Calculated properties

C11b AlCr2 | TM | atomic volume: 12.2 Å3/atom
MgHg2BeTe4 [I-4, no. 82] | MACE-MPA-0 (machine-learned potential) | single-crystal elastic constant C44: 22.78 GPa | Hill-averaged Poisson ratio: 0.320 | polycrystalline longitudinal elastic wave velocity v_l: 3.156 km s⁻¹ | polycrystalline shear wave velocity: 1.626 km s⁻¹ | θ_D^el: 169.9 K
RbNa2SbO4 [I-42m] | r2SCAN+D3(BJ) (remark: without LO-TO splitting) | ω_max(Γ): 723 1/cm
Ni2WTa3 [Fmm2, no. 42] | PBEsol | formation enthalpy: -0.18 eV per atom
Cd4SSeTe2 [P-42m] | r2SCAN | atomic volume: 31.0 Å3/atom
Al2Nb3Ti3C4 [P-3m1, no. 164] | PBEsol | single-crystal elastic constant C33: 329.4 GPa | single-crystal elastic constant C44: 145.1 GPa | Hill-averaged Poisson ratio: 0.199 | polycrystalline longitudinal elastic wave velocity v_l: 8.171 km s⁻¹ | polycrystalline shear wave velocity: 5.010 km s⁻¹ | θ_D^el: 703.1 K
Ga5B3Sb8 [R3m] | r2SCAN (remark: without LO-TO splitting) | ω_max(Γ): 551 1/cm
CoNiSn4 [P4/mmm] | AM05 | atomic volume: 19.3 Å3/atom
ZrCdAg2O4 [I-4, no. 82] | r2SCAN | formation enthalpy: -1.56 eV per atom
GaAlB2N4 [R3m] | DSH | calculated minimum vertical band gap: 5.728 eV
AlB2-type Zn2Sc | HSE06 | density of states N(E) averaged over approximately E_F ± 0.2 eV: 0.487 states/eV per atom | Fermi-surface average of v_F: 6.396 10⁵ m/s
Zn2HgMgTe4 [P3m1, no. 156] | PBEsol | single-crystal elastic constant C13: 27.55 GPa | single-crystal elastic constant C33: 82.02 GPa | single-crystal elastic constant C44: 13.41 GPa | Hill-averaged Poisson ratio: 0.331 | polycrystalline longitudinal elastic wave velocity v_l: 3.343 km s⁻¹ | polycrystalline shear wave velocity: 1.680 km s⁻¹
Mn2ZrO6 [P-31m, no. 162] | r2SCAN (remark: not the ground state) | atomic volume: 10.3 Å3/atom
NiAu2Si [I-4m2] | PBEsol (remark: without LO-TO splitting) | ω_max(Γ): 187 1/cm
MoTiSi2C4 [P3m1, no. 156], P = 8 GPa | HSE06 | frequency of the lowest Γ-point optical mode (negative values denote imaginary frequencies): 105.7 1/cm
SnKClI2 [P21/m, no. 11] | HSE06 | calculated minimum vertical band gap: 2.964 eV
GaInAt6 [C2, no. 5] | BEEF-vdW | excess enthalpy over a mechanical mixture of C2/m InAt3 and C2/m GaAt3: 3.659 meV atom⁻¹
Zr4N3O [Cmmm, no. 65] | r2SCAN+SOC | atomic volume: 12.1 Å3/atom
Ag3LiBa4P4 [Imm2, no. 44] | PBEsol | polycrystalline shear wave velocity: 2.515 km s⁻¹ | θ_D^el: 284.1 K
InPd2Hf [Fm-3m, no. 225] | PET-OMAD-S (machine-learned potential) (remark: without LO-TO splitting) | ω_max(Γ): 155 1/cm
In3MgBa [I-4m2, no. 119] | PET-OMAD-S (machine-learned potential) | formation enthalpy: -0.39 eV per atom
AgBa2NaBr6 [R3, no. 146] | r2SCAN | frequency of the lowest Γ-point optical mode (negative values denote imaginary frequencies): 43.80 1/cm | average ε_∞: 3.126 | isotropically averaged refractive index n(λ → ∞): 1.768 | birefringence (n_e − n_o): -0.022
Ag2MgSiS4 [I-42m, no. 121], P = 1 GPa | PBEsol | total (electronic + ionic) dielectric constant: 8.4
Ga4AsP3 [Amm2, no. 38] | PET-OMat-S+D3(BJ) (machine-learned potential) | atomic volume: 22.0 Å3/atom